Formula  Space group  Case  Functional  Remark  Result
β-Ga₂O₃  -  complex formed by Ge on the Ga site and a Ga monovacancy, in its lowest form at each charge  r2SCAN  its two charges lie on unlike sites or axes; not checked against measurements  trap level Et − Ev (0/2-) 0.76 eV; pressure coefficient of the (0/-2) charge transition level with respect to the valence band edge 21 meV/GPa; rate of change with pressure of EC − ET for the (0/-2) level 24 meV/GPa
B-Nb2O5  C2/c  Sn on Nb's site  HSE06  the carriers may be the host's own; a charge may not be stable; the host's gap is unsure; not checked against measurements  trap level Et − Ev (+/0) 0.63 eV; trap depth Ec − Et (+/0) 3.54 eV
HfO₂  #29  complex formed by a Hf monovacancy and an O monovacancy, in its lowest form at each charge  HSE06  not checked against measurements  trap level Et − Ev (2-/3-) 5.14 eV; pressure coefficient of the (-2/-3) charge transition level with respect to the valence band edge 6 meV/GPa; rate of change with pressure of EC − ET for the (-2/-3) level 3 meV/GPa
alpha-quartz O₂Si  -  P on the Si site  HSE06  the host's gap may be too narrow; this method missed its lab check  trap level Et − Ev (+/-) 5.88 eV; trap depth Ec − Et (+/-) 1.94 eV